Calculated properties

* InGeS3 (space group C2/m), sheet, 2 layers: HSE06+D3(BJ) ionization potential 6.10 eV
* GaInS$_{2}$Se (space group #36), 2D form, layer count 3: HSE06+D3 (remark: doubtful: the cell may not be fully relaxed) ionization potential 6.99 eV
* Co2P2O7 (space group C2/m), (110) surface, 15.0 Å film: r2SCAN+rVV10 ionization potential 6.32 eV
* hexagonal LaBr3 (space group P63/m), (0001) surface, 15.6 Å film: r2SCAN+D4 ionization potential 6.82 eV